Computed values

Within r2SCAN+D3(BJ), C2N2Se3 (space group Pnma, No. 62) is found to have a longest distance from Se to its first shell of neighbours of 2.351 Å.
KAg3ZrSe2S2 (space group Cmm2, No. 35) ((001) plane strained biaxially by +2%) was studied in DFT-HSE06, where its longest distance from Se to its first shell of neighbours equals 2.776 Å and its strain normal to the (001) plane equals -1.413 %.
CaGa2Se2Te2 (space group Cccm, No. 66) ((001) plane strained biaxially by +3.6%) was studied in DFT-HSE06, where its longest distance from Se to its first shell of neighbours equals 2.462 Å and its strain normal to the (001) plane equals -1.754 %.
BiSbTe2Se2 (space group Cm, No. 8) (pressure: 1 GPa) was studied in DFT-PBEsol (remark: doubtful: the cells may differ in a second way, such as a distortion that only some of them made, so their differences needn't come from the stated change), where its longest distance from Se to its first shell of neighbours equals 2.956 Å and its change in volume equals -7.935 %.
Within HSE06+D3, H3Se2 (space group P1, No. 1) (pressure: 1 GPa) is found to have a longest distance from Se to its first shell of neighbours of 1.484 Å and a change in volume of -13.02 %.
Within DFT-HSE06, Ag2HfS2Se (space group C2/m, No. 12) (+1% uniaxial deformation along [010]) is found to have a longest distance from Se to its first shell of neighbours of 3.118 Å and a mean transverse strain of -0.331 %.
C8H20Cl4Se2Sn (space group P21/c, No. 14) (pressure: 2 GPa) was studied in r2SCAN+D3(BJ), where its longest distance from Se to its first shell of neighbours equals 1.965 Å and its change in volume equals -10.80 %.
Within DFT-HSE06, Cd4Hg2SeSTe4 (space group C222, No. 21) ((001) plane strained biaxially by +1%) is found to have a longest distance from Se to its first shell of neighbours of 2.712 Å and a strain normal to the (001) plane of -1.329 %.